Simulation summary

compound; symmetry; functional; root-mean-square Fermi velocity [10⁵ m/s]; plasma frequency along a [eV]; plasma frequency along b [eV]; plasma frequency along c [eV]
yttrium gallium germanide (Y4Ga3Ge); Pmm2, no. 25; r2SCAN meta-GGA; 3.78; 3.78; 2.53; 1.84